Task: estimate the r2SCAN on HSE06 geometries result for N at an interstitial site (Nᵢ) in c-Si (charge 0, spin 1/2, about Cs symmetry, nucleus: Si with 1 N at 1.73 Å and 3 Si at 2.29 to 2.65 Å, with the most spin).
Answer: Voronoi atomic spin population ρ 0.409 electrons

Task: estimate the DD-PBE0 on HSE06 geometries result for Si-site Mn (MnSi) in β-Si₃N₄ (charge +1, spin 1, about Cs symmetry, nucleus: Mn with 4 N at 1.74 to 1.78 Å, part of the defect and with the most spin).
Answer: Voronoi atomic spin population ρ 2.018 electrons

Task: estimate the PBEsol on HSE06 geometries result for F at an interstitial site paired with O-site N (Fᵢ–N_O) in monoclinic HfO₂ [P2₁/c] (charge -1, spin 1/2, on the O site with 3 Hf at a mean 2.08 Å, about C1 symmetry, nucleus: Hf with 7 O at 2.04 to 2.25 Å, 4.37 Å from the atom with the most spin) (remark: this charge is never the stable one).
Answer: Voronoi atomic spin population ρ 0.005 electrons

Q: What does r2SCAN on HSE06 geometries give for a silicon–carbon divacancy (VSi–VC) in zinc-blende SiC (3C polytype, charge +1, spin 3/2, about C3v symmetry, nucleus: C with 3 Si at 1.84 to 1.85 Å, with the most spin, mean of 3 alike) (remark: a state with opposed spins is lower; not HSE06's ground state)?
A: The Voronoi atomic spin population ρ is 0.763 electrons.

Q: What does DD-PBE0 on HSE06 geometries give for N on O's site next to interstitial Cu in alpha-quartz SiO2 [P3221] (charge -1, spin 1/2, about C1 symmetry, nucleus: Cu with 1 N at 1.90 Å, 1 Si at 2.31 Å and 1 O at 2.36 Å, part of the defect and with the most spin) (remark: this charge is never the stable one)?
A: The Voronoi atomic spin population ρ is 0.302 electrons.

Q: What does PBEsol on HSE06 geometries give for a vacant Al site paired with O-site F (VAl–FO) in alpha-Al₂O₃ (charge -1, spin 1/2, about C1 symmetry, nucleus: F with 3 Al at 1.84 to 2.05 Å, part of the defect, 3.1 Å from the atom with the most spin)?
A: The Voronoi atomic spin population ρ is 0.000 electrons.

Q: What does PBEsol on HSE06 geometries give for a vacant Si site paired with Ge-site B (VSi–BGe) in zinc-blende SiGe (an ordered alloy, charge -1, spin 1, about C3v symmetry, nucleus: Ge with 4 Si at 2.40 to 2.41 Å, 4.08 Å from the atom with the most spin, mean of 3 alike) (remark: the ground state is unsure)?
A: The Voronoi atomic spin population ρ is 0.025 electrons.